Computed values

## β-Si3N4 (0001) surface with NH2 and NH densities of 6.0 and 6.0 nm⁻², respectively, reaction N-H* + VO(OiPr)3 → N-VO(OiPr)2* + iPrOH (first ligand exchange), A = 1.50 nm² per surface cell
transition-state theory on HSE06-D3(BJ)//r2SCAN+rVV10 results
remark: r2SCAN+rVV10 missed its lab check on barriers
lg(k/s⁻¹), adsorbed state → TS, at 100 °C: -1.6
lg(k/s⁻¹), adsorbed state → TS, at 200 °C: 1.4
lg(k/s⁻¹), adsorbed state → TS, at 300 °C: 3.3
lg(k/s⁻¹), adsorbed state → TS, at 400 °C: 4.7

## amorphous SiO2 with 4.1×10¹⁴ OH/cm², reaction O-H* + O-ZnCl* → (O)2Zn* + HCl (later ligand exchange; following O-H* + ZnCl2 → O-ZnCl* + HCl; the grafted Zn is bonded to one O and one OH of the surface), A = 1.45 nm² per surface cell
transition-state theory on ωB97M-V//r2SCAN+rVV10 results
remark: r2SCAN+rVV10 missed its lab check on barriers; a lower path may exist; may be largely strain; one patch of a glass that a learned potential made; the products lie above the transition state; the saddle may be that of another motion
log10[k(100 °C)/s⁻¹]: -5.9
log10[k(200 °C)/s⁻¹]: -1.8
log10[k(300 °C)/s⁻¹]: 0.9
log10[k(400 °C)/s⁻¹]: 2.8

## Ge(100)-(2×1), with one OH and one H on each dimer, and every OH on the same side of the row, etch step (*Ge)2(*GeH)Ge(OH) + HBr(g) → (*Ge)2GeBr(OH) + *GeH2 (HBr breaking the Ge-Ge dimer bond), at the Ge that starts bonded to O at 1.80, Ge at 2.44, Ge at 2.45 and Ge at 2.51 Å, whose 2.51 Å bond breaks, 1.28 nm² cell
transition-state theory on rev-vdW-DF2//r2SCAN+rVV10 results
remark: r2SCAN+rVV10 missed its lab check on barriers; a higher saddle may lie on the way; a proton is already shared or passed in the adsorbed state
log₁₀[k(25 °C)/s⁻¹] for reaction from the adsorbed complex: -10.3
log₁₀[k(250 °C)/s⁻¹] for reaction from the adsorbed complex: -0.1
log₁₀[k(600 °C)/s⁻¹] for reaction from the adsorbed complex: 5.4